Simulation summary

the gas-phase dissociation ScCl2(SH) → ScCl2 + SH
functional: PBE0-D3(BJ)//ωB97X-D3(BJ)
remark: not checked against measurements
bond dissociation energy at 0 K: 4.00 eV

H atom loss from gaseous PH2I to form PHI
functional: B2GP-PLYP-D3(BJ)//ωB97X-D3(BJ)
remark: not checked against measurements
bond dissociation energy at 0 K: 3.16 eV

the gas-phase dissociation IrOBr2 → IrBr2 + O
functional: B2GP-PLYP-D3(BJ)//ωB97X-D3(BJ)
remark: not checked against measurements
bond dissociation energy at 0 K: 4.68 eV

gas-phase dissociation ZnMe2(PH3) → ZnMe2 + PH3
functional: ωB97M-V//ωB97X-D3(BJ)
remark: not checked against measurements
bond dissociation energy at 0 K: 0.04 eV

gas-phase dissociation SiH2Me2 → SiH2Me + CH3
functional: B2GP-PLYP-D3(BJ)//ωB97X-D3(BJ)
remark: not checked against measurements
bond dissociation energy at 0 K: 3.75 eV

H atom loss from gaseous PHBr to form PBr
functional: ωB97M-V//ωB97X-D3(BJ)
remark: not checked against measurements
bond dissociation energy at 0 K: 3.08 eV

gas-phase dissociation Sn(CH2tBu)Cl3 → Sn(CH2tBu)Cl2 + Cl
functional: ωB97M-V//ωB97X-D3(BJ)
remark: not checked against measurements
bond dissociation energy at 0 K: 3.77 eV

the gas-phase dissociation ZnCl(NH2) → Zn(NH2) + Cl
functional: B2GP-PLYP-D3(BJ)//ωB97X-D3(BJ)
remark: not checked against measurements
bond dissociation energy at 0 K: 4.53 eV

gas-phase dissociation BMe2(OH2) → BMe2 + H2O
functional: CCSD(T)//ωB97X-D3(BJ)
remark: not checked against measurements
bond dissociation energy at 0 K: 0.18 eV

gas-phase dissociation HfCp(NMe2) → HfCp + NMe2
functional: ωB97M-V//ωB97X-D3(BJ)
remark: not checked against measurements; spin-contaminated
bond dissociation energy at 0 K: 3.85 eV

gas-phase dissociation RhCp(CO)(SMe2) → RhCp(CO) + Me2S
functional: ωB97M-V//ωB97X-D3(BJ)
remark: not checked against measurements; a ground state's spin is unsure
bond dissociation energy at 0 K: 1.66 eV

the gas-phase dissociation OsOCl4 → OsCl4 + O
functional: r2SCAN-D4//ωB97X-D3(BJ)
remark: not checked against measurements; a ground state's spin is unsure
bond dissociation energy at 0 K: 4.90 eV

the gas-phase dissociation guan → (CH3)2CHNCNCH(CH3)2 + NMe2, parent molecule: the neutral radical of the N,N'-diisopropyl-2-dimethylamidoguanidinato ligand
functional: r2SCAN-D4//ωB97X-D3(BJ)
remark: not checked against measurements
bond dissociation energy at 0 K: 0.67 eV

gas-phase dissociation SnMe3(OH) → SnMe2(OH) + CH3
functional: r2SCAN-D4//ωB97X-D3(BJ)
remark: not checked against measurements
bond dissociation energy at 0 K: 2.62 eV

gas-phase dissociation Co(iPr-amd) → Co + iPr-amd, iPr-amd: N,N'-diisopropylacetamidinato
functional: B2GP-PLYP-D3(BJ)//ωB97X-D3(BJ)
remark: not checked against measurements; spin-contaminated; an electronic state is unsure
bond dissociation energy at 0 K: 2.66 eV

gas-phase dissociation RhCp(NCMe) → RhCp + MeCN, NCMe: acetonitrile
functional: r2SCAN-D4//ωB97X-D3(BJ)
remark: not checked against measurements
bond dissociation energy at 0 K: 1.38 eV

gas-phase dissociation Hf(EtCp)(NMe2)2 → Hf(NMe2)2 + EtCp
functional: B2GP-PLYP-D3(BJ)//ωB97X-D3(BJ)
remark: not checked against measurements
bond dissociation energy at 0 K: 4.33 eV

gas-phase dissociation SMe → H2CS + H, parent molecule: methanethiyl radical
functional: r2SCAN-D4//ωB97X-D3(BJ)
remark: not checked against measurements
bond dissociation energy at 0 K: 2.34 eV

gas-phase dissociation SnMe(SiH3) → SnMe + SiH3
functional: PBE0-D3(BJ)//ωB97X-D3(BJ)
remark: not checked against measurements
bond dissociation energy at 0 K: 2.17 eV

the gas-phase dissociation CFCl2I → CFClI + Cl
functional: B2GP-PLYP-D3(BJ)//ωB97X-D3(BJ)
remark: not checked against measurements
bond dissociation energy at 0 K: 3.06 eV

H atom loss from gaseous SnHBr3 to form SnBr3
functional: CCSD(T)//ωB97X-D3(BJ)
remark: not checked against measurements
bond dissociation energy at 0 K: 2.86 eV

gas-phase dissociation Ti(NMe2)2(OH) → Ti(NMe2)(OH) + NMe2
functional: ωB97M-V//ωB97X-D3(BJ)
remark: not checked against measurements
bond dissociation energy at 0 K: 3.51 eV

reaction S(OH)(g) → S(g) + OH(g)
functional: ωB97M-V//ωB97X-D3(BJ)
remark: not checked against measurements
bond dissociation energy at 0 K: 3.37 eV

the gas-phase dissociation PHF2 → PHF + F
functional: CCSD(T)//ωB97X-D3(BJ)
remark: not checked against measurements
bond dissociation energy at 0 K: 5.19 eV

gas-phase PdI homolysis to Pd and I
functional: CCSD(T)//ωB97X-D3(BJ)
remark: not checked against measurements; includes a large, rough spin-orbit shift
bond dissociation energy at 0 K: 2.04 eV

gas-phase dissociation Zr(vinyl)Cl3 → Zr(vinyl)Cl2 + Cl
functional: CCSD(T)//ωB97X-D3(BJ)
remark: not checked against measurements
bond dissociation energy at 0 K: 4.90 eV

gas-phase dissociation TiCp(OMe)2 → TiCp(OMe) + OCH3
functional: PBE0-D3(BJ)//ωB97X-D3(BJ)
remark: not checked against measurements
bond dissociation energy at 0 K: 4.24 eV

Cl atom loss from gaseous CoFCl to form CoF
functional: PBE0-D3(BJ)//ωB97X-D3(BJ)
remark: not checked against measurements; a ground state's spin is unsure
bond dissociation energy at 0 K: 4.37 eV

H atom loss from gaseous C2H3 to form C2H2, parent molecule: vinyl radical
functional: B2GP-PLYP-D3(BJ)//ωB97X-D3(BJ)
remark: not checked against measurements
bond dissociation energy at 0 K: 1.45 eV

the gas-phase dissociation InBr3(SMe2) → InBr3 + Me2S
functional: ωB97M-V//ωB97X-D3(BJ)
remark: not checked against measurements
bond dissociation energy at 0 K: 1.09 eV

SnH(NH2)2(g) dissociating to SnH(NH2)(g) and NH2(g)
functional: PBE0-D3(BJ)//ωB97X-D3(BJ)
remark: not checked against measurements
bond dissociation energy at 0 K: 1.59 eV

Mo(CO)5(PH3)(g) dissociating to Mo(CO)4(PH3)(g) and CO(g)
functional: PBE0-D3(BJ)//ωB97X-D3(BJ)
remark: not checked against measurements
bond dissociation energy at 0 K: 1.77 eV